Simulation summary

adsorbate-free Si$_{0.5}$Ge$_{0.5}$(100) with p(2×2) dimer buckling, recoil ejection of Ge from the surface, Ge given momentum along the outward surface normal, 3 Ge-Ge and 1 Ge-Si bonds to the rest of the surface, Δz = 1.50 Å below the highest atom, 1.22 nm² cell, 0 K by r2SCAN (remark: Bader's method divides the host's own bonds unreliably) → net Bader charge of the kicked germanium atom prior to recoil -0.13 e, average net atomic charge (Bader) per Ge atom bonded to it before the recoil is applied -0.07 e, average net atomic charge (Bader) per Si atom bonded to it before the recoil is applied 0.03 e